Simulation summary

Calculations on Cd on Ge's site in rutile GeO2 (P42/mnm) (charge 0, spin 1, about D2h symmetry, nucleus: Ge with 6 O at 1.84 to 1.91 Å, 3.48 Å from the atom with the most spin, mean of 4 alike) with DD-PBE0 on HSE06 geometries (remark: the isotropic part lacks core polarization) yield an isotropic hyperfine coupling A_iso of the ⁷³Ge nucleus of 3.28 MHz and an anisotropic ⁷³Ge hyperfine coupling constant b (A∥ = a + 2b) of -0.16 MHz.